Formula	Symmetry	Case	Functional	Result
Sr2CrRuO6	R-3	-	r2SCAN meta-GGA	average volume per atom 11.7 Å3/atom
Y2Mn3Ni	R-3m	-	r2SCAN meta-GGA	shear modulus G 37 GPa; Young's modulus (Y) 93 GPa
Mg4MnBi2Te2	P3m1	-	HSE06 hybrid DFT	computed VBM–CBM gap 1.02 eV
CoI2O8	Ama2	double counting: following, kelvin: 600	PBEsol+DMFT at 600 K, paramagnetic	Eg (DMFT, paramagnetic) 0.4 eV; maximum persistent local magnetic moment along one axis in the paramagnetic state (DMFT) 1.00 Bohr magnetons; largest unscreened (instantaneous) local moment along one axis within DMFT 1.55 Bohr magnetons
In2Ge2Te5	Imm2	-	r2SCAN+rVV10	magnetization M 0.00 μB/atom
Mn6Pd5Al7	P-62m	-	r2SCAN meta-GGA	formation enthalpy -0.53 eV per atom
Nb4BN2	Cmcm	(023) face	r2SCAN meta-GGA	E_vac − EF 3.65 eV
Sc3MoN5	P-1	-	r2SCAN meta-GGA	ρ_calc 4.60 g/cm3; E_compound − E_competing phases 157 meV/atom; cohesive energy of the solid 6.08 eV per atom
Ag3PdGaO4	P2_1/m	-	r2SCAN meta-GGA	ρ_calc 7.91 g/cm3; E_compound − E_competing phases 22 meV/atom; cohesive energy of the solid 3.79 eV per atom; density of states at the Fermi level 0.08 per eV per atom
AlTiS3	P2/c	-	r2SCAN+rVV10	average volume per atom 19.6 Å3/atom
CrNiC	Pbcm	-	r2SCAN meta-GGA	ρ_calc 7.22 g/cm3; E_compound − E_competing phases 108 meV/atom; cohesive energy of the solid 5.15 eV per atom; density of states at the Fermi level 0.61 per eV per atom
BeZnGe2Sb4	I-42m	-	r2SCAN meta-GGA	B0 55 GPa